Calculated properties

## electron-induced fragmentation of gas-phase CrCl into Cl⁺, a neutral chromium atom and 2 outgoing electrons
r2SCAN-D4//ωB97X-D3(BJ) results
remark: not checked against measurements
thermochemical threshold energy at 0 K: 16.87 eV

## lone S atom on otherwise adsorbate-free θ-TaN(0001) with Ta as the outermost layer
rev-vdW-DF2 results
distance to the nearest Ta atom (at its lowest site): 2.47 Å
height above the clean surface's outermost atom (at its lowest site): 1.77 Å
Bader charge (at its lowest site): -0.96 e
magnitude of its Hirshfeld spin moment (at its lowest site): 0.00 μB

## amorphous In-Ga-Zn oxide (In:Ga:Zn = 1:3:2), O atom (bonded to 2 In and 1 Ga; 3.03 Å from the defect) at an O vacancy (charge 0; the missing O was bonded to 2 In, 1 Ga and 1 Zn; nearest metals In at 1.4 Å, Ga at 1.6 Å, In at 2.5 Å, Zn at 2.6 Å and Ga at 3.7 Å)
HSE06 on r2SCAN geometries results
remark: such values missed their lab check; a learned potential made the glass
quadrupole coupling C_Q of ¹⁷O: 4.46 MHz

## gas-phase reaction HfCpBr3 → HfCpBr2 + Br
a collision-limit estimate on r2SCAN-D4//PBE0-D3(BJ) results
remark: not checked against measurements
log10 of an upper bound on the high-pressure rate constant in s⁻¹ (200 °C): -29.1
log10 of an upper bound on the high-pressure rate constant in s⁻¹ (300 °C): -21.1
log10 of an upper bound on the high-pressure rate constant in s⁻¹ (400 °C): -15.5